crystal & space group & system & theory & remark & result \\
\hline
lanthanum gold zinc arsenide (LaAuZnAs$_{2}$) & No. 156 & indium-for-zinc substitution ($\mathrm{In_{Zn}}$), 1-in-9 replacement & BEEF-vdW & doubtful & density of states within about 0.4 eV of the Fermi level 0.210 states/eV per atom \\
Ba2AgZn4Ge3 & P-4m2 & neutral Ag vacancy, 40-atom cell, from the pure elements & r2SCAN & - & defect formation energy 0.04 eV \\